Computed values

Calculations on IrNi3Cu2Al4 in P3m1, trigonal with GGA-PBEsol yield a density of states within about 0.2 eV of the Fermi level of 0.513 states/eV per atom.
With r2SCAN meta-GGA, we obtain for SnTi4C3Ge2 in P3m1, trigonal a density of states within about 0.2 eV of the Fermi level of 0.456 states/eV per atom.
Calculations on CoSi in P6_3/mmc, hexagonal with revPBE yield a density of states within about 0.2 eV of the Fermi level of 0.853 states/eV per atom.
Calculations on TaWRu3Co3 in P4mm (+1.5% biaxial strain in the (001) plane) with revTPSS yield a density of states within about 0.2 eV of the Fermi level of 0.854 states/eV per atom, an energy relative to the unstrained cell of 6.879 meV/atom and a mean in-plane stress, positive in tension of 5.716 GPa.